Simulation summary

Q: What does PBE0-D3(BJ)//ωB97X-D3(BJ) give for the gas-phase dissociative electron attachment e⁻ + Si(OMe)2(OtBu) → Si(OMe)(OtBu) + OCH3⁻ (remark: not checked against measurements)?
A: The thermochemical threshold energy at 0 K is 1.43 eV.

Q: What does PBE0-D3(BJ)//ωB97X-D3(BJ) give for dissociative electron attachment to gas-phase Rh(CO) giving Rh⁻ + CO (remark: not checked against measurements; an atom's spin-orbit lowering may be too small)?
A: The thermochemical threshold energy at 0 K is 1.28 eV.

Task: estimate the PBE0-D3(BJ)//ωB97X-D3(BJ) result for the gas-phase ion-pair formation e⁻ + GeCl2(OiPr) → GeCl2⁻ + OiPr⁺ (rearranged) + e⁻ (remark: not checked against measurements).
Answer: thermochemical threshold energy at 0 K 5.91 eV

Task: estimate the B2GP-PLYP-D3(BJ)//ωB97X-D3(BJ) result for the gas-phase ion-pair formation e⁻ + B(OEt)2 → B(OEt)⁻ (as loosely held pieces) + OEt⁺ (rearranged) + e⁻ (remark: not checked against measurements).
Answer: thermochemical threshold energy at 0 K 9.05 eV

Task: estimate the PBE0-D3(BJ)//ωB97X-D3(BJ) result for the gas-phase dissociative electron attachment e⁻ + GaMe(SH) → Ga(SH)⁻ + CH3 (remark: not checked against measurements).
Answer: thermochemical threshold energy at 0 K 0.85 eV

Q: What does CCSD(T)//ωB97X-D3(BJ) give for the gas-phase electron-impact dissociative ionization MoO₂S + e⁻ → O⁺ + MoOS + 2e⁻ (remark: not checked against measurements; some of this molecule's thresholds have a large triples correction)?
A: The thermochemical threshold energy at 0 K is 19.44 eV.

Q: What does CCSD(T)//ωB97X-D3(BJ) give for the gas-phase electron-impact dissociative ionization RhH₂Cl + e⁻ → H⁺ + RhHCl + 2e⁻ (remark: not checked against measurements; a species has a lower, rearranged form)?
A: The thermochemical threshold energy at 0 K is 16.41 eV.

Q: What does ωB97M-V//ωB97X-D3(BJ) give for the gas-phase dissociative ionization e⁻ + AsCl2(NEtMe) → AsCl2 + NEtMe⁺ (rearranged) + 2 e⁻ (remark: not checked against measurements)?
A: The thermochemical threshold energy at 0 K is 7.72 eV.

Task: estimate the r2SCAN-D4//ωB97X-D3(BJ) result for the gas-phase dissociative electron attachment e⁻ + Si(CH2tBu)(OMe)3 → Si(OMe)3⁻ + CH2tBu (remark: not checked against measurements).
Answer: thermochemical threshold energy at 0 K 2.43 eV

Task: estimate the ωB97M-V//ωB97X-D3(BJ) result for the VH₂⁺ (rearranged) + H + 2e⁻ channel in the electron ionization of gas-phase VH₃ (remark: not checked against measurements).
Answer: thermochemical threshold energy at 0 K 9.02 eV

Q: What does B2GP-PLYP-D3(BJ)//ωB97X-D3(BJ) give for electron-attachment-induced dissociation of gaseous TiF₄(py) into TiF₃(py) and a free F⁻ ion (py: pyridine) (remark: not checked against measurements)?
A: The thermochemical threshold energy at 0 K is 1.99 eV.

Q: What does B2GP-PLYP-D3(BJ)//ωB97X-D3(BJ) give for electron-attachment-induced SH loss from gas-phase SeH(SH) giving SeH⁻ (remark: not checked against measurements)?
A: The thermochemical threshold energy at 0 K is 0.20 eV.